CsAlSi (P-6m2) was studied in GAM, where its bulk modulus B0 equals 31 GPa.
Within WC, Hf2TiNbGe2 (P-4m2, no. 115) is found to have an average DOS within approximately ±0.2 eV of the Fermi level of 0.570 states/eV per atom.
Within PET-MAD-S 1.6 (machine-learned potential), PtCuAgZn (P4mm, no. 99) is found to have a wavenumber of the lowest-lying optical phonon at the Brillouin zone centre (negative if imaginary) of 94.25 cm⁻¹.
CaYAuAg (F-43m, no. 216) was studied in MACE-MPA-0 (machine-learned potential), where its wavenumber of the lowest-lying optical phonon at the Brillouin zone centre (negative if imaginary) equals 48.36 cm⁻¹.
Within MACE-MPA-0 (machine-learned potential), SrMg2H6 (P4/mmm) is found to have a wavenumber of the lowest-lying optical phonon at the Brillouin zone centre (negative if imaginary) of 143.1 cm⁻¹.
Within PBEsol, Y4BiP2Se (P2/m, no. 10) is found to have a cell volume per atom of 24.3 Å3/atom.
Within PBEsol, MgSnSeO6 (P312, no. 149) is found to have a formation enthalpy of -1.43 eV atom⁻¹.
GaCl2I (C2/m) (at 4.5 GPa) was studied in HSE06+D3, where its cell volume per atom equals 26.9 Å3/atom.